According to transition-state theory on r2SCAN+rVV10, the reaction Mo(NMe2)4 → Mo(NMe2)3* + NMe2* (Mo(NMe2)4 = tetrakis(dimethylamido)molybdenum) at a full inhibitor layer of bis(dimethylamino)dimethylsilane (bound by SiMe2(NMe2)2 → SiC4H12N* + C2H6N*; 1.3 per nm²) on clean W(110) surface (in-plane cell area 1.48 nm², pressure of the gas 10 Pa) (remark: not checked against measurements; a product has no bond to the surface, and might desorb; the inhibitors move aside, over an unknown barrier; the product can fall back, so it assumes a further step that takes 1 s; with estimated vibrations) has a common logarithm of the net per-site reaction rate in s⁻¹ at 150 °C, competition from other reactions ignored of -26.7, a common logarithm of the net per-site reaction rate in s⁻¹ at 250 °C, competition from other reactions ignored of -24.3 and a common logarithm of the net per-site reaction rate in s⁻¹ at 350 °C, competition from other reactions ignored of -23.2.

According to transition-state theory on HSE06-D3(BJ)//r2SCAN+rVV10, the reaction [C2H3O2]* + Mo(CO)6 → [C2H3O2]Mo(CO)5* + CO at a full inhibitor layer of acetic acid (bound by AcOH + OH* → C2H3O2* + H2O; 5.4 per nm²) on amorphous Al₂O₃ film surface with an areal OH density of 7.2/nm² (in-plane cell area 1.11 nm², pressure of the gas 10 Pa) (remark: not checked against measurements; one patch of a glass that a learned potential made; the reference layer relaxed to a lower form; the slab has a lower form; with estimated vibrations) has a common logarithm of the net per-site reaction rate in s⁻¹ at 150 °C, competition from other reactions ignored of -9.3, a common logarithm of the net per-site reaction rate in s⁻¹ at 250 °C, competition from other reactions ignored of -7.5 and a common logarithm of the net per-site reaction rate in s⁻¹ at 350 °C, competition from other reactions ignored of -6.2.

According to transition-state theory on optB88-vdW//r2SCAN+rVV10, the reaction Mo(CO)6 → MoC6O6(NH2)* (in which the surface's Si-N bond parts, with what it took from the surface in brackets) at a full inhibitor layer of trichloro(propyl)silane (bound by Si(nPr)Cl3 + H* → SiC3H7Cl2* + HCl; 2.6 per nm²), less one molecule per cell, on amorphous Si3N4 with 4.3 NH2 and 4.3 NH per nm² (1.16 nm² cell, gas at 10 Pa) (remark: not checked against measurements; from a constrained structure, not a true saddle; its edge-sharing tetrahedra may be unusually reactive; one patch of a glass that a learned potential made; the product can fall back, so it assumes a further step that takes 1 s; the slab has a lower form; with estimated vibrations) has a common logarithm of the net per-site reaction rate in s⁻¹ at 150 °C, competition from other reactions ignored of -18.4, a common logarithm of the net per-site reaction rate in s⁻¹ at 250 °C, competition from other reactions ignored of -15.7 and a common logarithm of the net per-site reaction rate in s⁻¹ at 350 °C, competition from other reactions ignored of -15.2.

At the transition-state theory on HSE06-D3(BJ)//r2SCAN+rVV10 level, the reaction PH3 → PH2* + H* (opening one of the surface's Si-Si bonds) on Si(100)-(2×1), with one Cl on each dimer atom (1.18 nm² cell, gas at 10 Pa) (remark: r2SCAN+rVV10 missed its lab check on sticking probabilities; the product can fall back, so it assumes a further step that takes 1 s; with estimated vibrations) shows a common logarithm of the net per-site reaction rate in s⁻¹ at 150 °C, competition from other reactions ignored of -18.1, a common logarithm of the net per-site reaction rate in s⁻¹ at 250 °C, competition from other reactions ignored of -16.2, a common logarithm of the net per-site reaction rate in s⁻¹ at 350 °C, competition from other reactions ignored of -15.7 and a common logarithm of the net per-site reaction rate in s⁻¹ at 450 °C, competition from other reactions ignored of -15.3.